crystal  symmetry  system  theory  remark  result
Ti3Sn  Cmcm  (110) surface, 5.0 Å film  r²SCAN+D3(BJ)+SOC  -  work function 4.47 eV
InGaTe₃  P2₁/c  (010) face, film thickness 8.1 Å  HSEsol+SOC  doubtful: it includes the strain energy of another functional's geometry  surface energy 0.15 J/m2
ordered In₀.₈Ga₀.₂P  I4̄m2  -  HSE06 hybrid DFT  -  lattice constant a 4.107 Å; lattice constant c 29.15 Å; density 4.620 g/cm³; mean distance to the nearest neighbour 2.506 Å; shortest distance between two atoms 2.420 Å
Ni2AgIn  P-6m2  -  DFT (PBEsol)  -  density of states within about 0.4 eV of the Fermi level 0.964 states/eV per atom
TiMo  Pmmn  -  v2-sregTM  -  density of states within about 0.4 eV of the Fermi level 1.167 states/eV per atom
ordered In₀.₈₇₅Al₀.₁₂₅P₀.₈₇₅As₀.₁₂₅  Pm  -  DFT-LDA  -  calculated widest gap near the Fermi level 0.417 eV; calculated gap between filled and empty levels 0.417 eV
ordered YAgSe₀.₂₅S₀.₇₅Te  Pm  -  MACE-MPA-0 (machine-learned potential)  -  shear modulus (Hill average) 17.43 GPa; Young's modulus (Hill average) 47.25 GPa; highest zone-centre vibration of the computed cell 267.4 cm⁻¹; energy of mixing from YAgSeTe and YAgSTe in the R-3m structure 1.827 meV/atom; Poisson's ratio (Hill average) 0.355; longitudinal speed of sound in a polycrystal 3.675 km/s
In₂Ga₄Te₅Se  -  neutral tellurium monovacancy (VTe) (site 5 of 5) in a sheet, 36 atoms/cell  HSE06 hybrid DFT  -  height between the outermost atoms 5.514 Å; mean outward shift of the defect site's first shell of neighbours -0.155 Å; largest shift of a host atom 0.751 Å